First-principles data

BeB2S4 (I-4, #82), start: r²SCAN / G₀W₀@r²SCAN / minimum direct gap from r²SCAN-based G₀W₀: 3.80 eV / G₀W₀/r²SCAN gap difference E_g(direct) − E_g(fundamental): 0.00 eV
GeSi2O6 (P32) / G₀W₀@r²SCAN / minimum direct gap from r²SCAN-based G₀W₀: 8.33 eV / G₀W₀/r²SCAN gap difference E_g(direct) − E_g(fundamental): 0.00 eV
SrHfV2O8 (strontium hafnium vanadium oxide) (C2/m, #12) / G₀W₀@r²SCAN / minimum direct gap from r²SCAN-based G₀W₀: 5.43 eV / G₀W₀/r²SCAN gap difference E_g(direct) − E_g(fundamental): 0.11 eV
NaInSe2 (R-3m), start: r²SCAN / G₀W₀@r²SCAN / minimum direct gap from r²SCAN-based G₀W₀: 2.54 eV / G₀W₀/r²SCAN gap difference E_g(direct) − E_g(fundamental): 0.27 eV
TlRhSn2S6 (thallium rhodium tin sulfide) (C2/m, #12), start: r²SCAN / G₀W₀@r²SCAN / minimum direct gap from r²SCAN-based G₀W₀: 2.19 eV / G₀W₀/r²SCAN gap difference E_g(direct) − E_g(fundamental): 0.28 eV
Ca3(CO2)(SO4)3 (C222, #21) / G₀W₀@r²SCAN / minimum direct gap from r²SCAN-based G₀W₀: 9.56 eV / G₀W₀/r²SCAN gap difference E_g(direct) − E_g(fundamental): 0.00 eV
Na6O(SO4)2 (Fm-3m, #225), start: r²SCAN / G₀W₀@r²SCAN / minimum direct gap from r²SCAN-based G₀W₀: 6.39 eV / G₀W₀/r²SCAN gap difference E_g(direct) − E_g(fundamental): 0.02 eV
Ca3As4 (calcium arsenide) (P2_1/c, #14), start: r²SCAN / G₀W₀@r²SCAN / minimum direct gap from r²SCAN-based G₀W₀: 1.31 eV / G₀W₀/r²SCAN gap difference E_g(direct) − E_g(fundamental): 0.39 eV